LiMoSb2O8 (space group #65) by HSE06 → calculated band gap E_g 1.06 eV
RuIrBi6 (space group C2/m) by r2SCAN+rVV10 → ρλ figure of merit along the worst transport axis 28.8 ×10⁻¹⁶ Ω m²
Ca2Ru3RhSi4 (space group #115) by r2SCAN → principal EFG component V_zz at the Ca site -3.24 ×10²¹ V/m², EFG asymmetry parameter η at the Ca site 0.07, Ca quadrupolar coupling constant C_Q (absolute value) 3.19 MHz, highest Ca NQR frequency 0.684 MHz, principal EFG component V_zz at the Rh site 5.31 ×10²¹ V/m², EFG asymmetry parameter η at the Rh site 0.00
Rb2TiF5 (space group #71) by r2SCAN+U → calculated direct band gap 2.06 eV
SrCa2Cu2Ge2 (space group #166) by r2SCAN → imaginary part of the interband dielectric function at 3 eV 11, imaginary part of the interband dielectric function at 5 eV 5.4
InCr4Se8 (space group #216) by r2SCAN → relative change in magnetic moment per unit volumetric strain, (dM/M)/(dV/V) 0.56, bulk modulus B 52.5 GPa
Ru(Se2O5)(SeO4) (space group #9) by r2SCAN → NN Se–O separation 1.59 Å, NN Ru–O separation 1.93 Å
C14H14O3 (space group P-1) by r2SCAN+rVV10 → distance to the convex hull 206 meV atom⁻¹, atomization energy per atom 5.00 eV atom⁻¹, volumetric mass density 1.46 g/cm^3